DFT results

According to r2SCAN+rVV10//rev-vdW-DF2, AlH3F* + RuF4* → RuHF4* + AlH2F* on RuAl(100) (Al termination) (remark: this method puts whole depositions too far uphill) has an energy change of the surface reaction, each species adsorbed on its own of 0.94 eV.

At the HSE06//r2SCAN+rVV10 level, the reaction HBr(g) → HBr(surface, split or whole) on rutile-type TiO2(110) slab with 0.9 HBr per nm² adsorbed on its originally bare surface (1.15 nm² surface cell) (remark: not checked against measurements; sensitive to the slab's thickness) shows a cumulative average reaction energy up to this coverage, starting from zero of -1.27 eV.

At the HSE06+rVV10 on r2SCAN+rVV10 geometries level, a single Ta adatom on free-standing monolayer h-BN with one B monovacancy under 6% biaxial tensile strain (as-landed position, N_sheet = 71 with PBC) shows an energy of the highest occupied state referenced to the atom-side vacuum level of -3.89 eV and an absolute LUMO level on the vacuum scale, atom side of -1.84 eV.

At the HSE06+D3(BJ) level, a Se vacancy with added H near the interface of amorphous HfO2 on monolayer WSe2 (1L-WSe2 side of interface 1, defect-interface separation 1.6 Å) (remark: one site in one model; the passivant doesn't stay bonded at the defect; its depth differs with its charge) shows a net magnetic moment (spin only) in charge state +1 of 0.00 Bohr magnetons, a distance from the H atom to its nearest bonded neighbor, O, in the +1 charge state of 0.970 Å and an atomic charge of H in the intrinsic atomic orbital basis, charge state +1 of 0.34 e.